First-principles data

PBEsol (partly with r2SCAN force constants) + T-matrix and Boltzmann transport predicts that a substitutional Nb impurity at the C site (NbC) in 4H-SiC (4H polytype, quasi-cubic (k) C site, charge +1, Nb relaxed off the site, no free-carrier scattering, 1e20 defects/cm³, averaged over directions) (remark: the same calculation in r2SCAN missed its lab check on dopants that give free carriers; the defect's scattering is probably a little low; from a small supercell, whose images affect the defect strongly) has a lattice thermal conductivity at 300 K (with only the defect's force-constant change) of 191 W/(m K).